DFT results

* Ba2Sr4N3H3 [C2/m, monoclinic]: HSE03 (remark: doubtful) directionally averaged hole effective mass (harmonic mean) 1.691 mₑ
* SrTaH7 [P21/m, monoclinic], P = 3 GPa: r2SCAN meta-GGA directionally averaged hole effective mass (harmonic mean) 1.098 mₑ
* wolframite-type InVO4 [P2/c, monoclinic], +1% (100) biaxial strain: DFT (PBEsol) directionally averaged hole effective mass (harmonic mean) 1.122 mₑ, strain energy 1.423 meV per atom, average in-plane stress (tensile positive) 2.330 GPa
* MgZn5S3Te3 [P3m1, trigonal]: DFT-LDA directionally averaged hole effective mass (harmonic mean) 0.229 mₑ
* 33R-SiC [R3m, rhombohedral], P = 8 GPa: GFN1-xTB (tight binding) directionally averaged hole effective mass (harmonic mean) 0.940 mₑ; vs measured: SiC (4H, P63mc) at ambient pressure: hole mass 1 m_e (300 K)
* Mg2Cd3S3Se2 [Imm2, orthorhombic]: r2SCAN meta-GGA directionally averaged hole effective mass (harmonic mean) 0.541 mₑ
* monoclinic HfO2, under +1.5% shear between [010] and [001]: LMBJ (remark: doubtful) directionally averaged hole effective mass (harmonic mean) 2.610 mₑ
* Rb2GeClBr5 [I4mm, tetragonal]: DFT (PBEsol) (remark: doubtful) directionally averaged hole effective mass (harmonic mean) 1.018 mₑ
* BaBiCuTe3 [Cmcm]: HLE16 (remark: doubtful) directionally averaged hole effective mass (harmonic mean) 1.622 mₑ
* Na2MgZrSeS3 [P1]: DFT (PBEsol) directionally averaged hole effective mass (harmonic mean) 0.566 mₑ, energy relative to the Pm ordering -4.137 meV per atom
* Li4Sr4Bi3Sb [I4mm, tetragonal], +1.5% uniaxial deformation along [100], cell otherwise fixed: BLYP+D3(BJ) (remark: doubtful) directionally averaged hole effective mass (harmonic mean) 0.198 mₑ
* LaBi4ScO9 [Cm]: BEEF-vdW (remark: doubtful) directionally averaged hole effective mass (harmonic mean) 1.405 mₑ